Computed values

When LiScBi2O6 (#146) is calculated with HSE06 hybrid DFT, the calculated direct band gap is 2.377 eV. We ran SevenNet-0 (machine-learned potential) on La2ScAlO6 (R-3) and found that its heat of formation is -3.44 eV per atom. When RhCuAl6 (P-6m2) is calculated with r2SCAN meta-GGA, the V/N is 15.2 Å^3/atom. When Ba2SrCu3As3 (#155) (R32-type order, 42% pairs of dissimilar atoms) is calculated with HSE06 hybrid DFT (remark: doubtful: it includes the strain energy of another functional's geometry), the total energy minus that of the R32 configuration in which 67% of pairs are unlike is -3.647 meV atom⁻¹. When Mg2LiAlTe4 (#121) is calculated with HSE06 hybrid DFT, the V/N is 31.9 Å^3/atom. We ran PET-OMat-S (machine-learned potential) on LaCe2Fe3Ge9 (#42) (biaxially strained by +0.5% in the (001) plane) and found that its ΔE vs. the undeformed cell is 0.563 meV atom⁻¹ and its average in-plane stress (tensile positive) is 0.929 GPa. We ran DFT (PBEsol) on Ni2Cu3Au3 (#10) and found that its total magnetic moment per atom is 0.04 μB/atom. We ran SCAN on In2CN2O2 (#194) and found that its average electron effective mass is 0.41 m_e.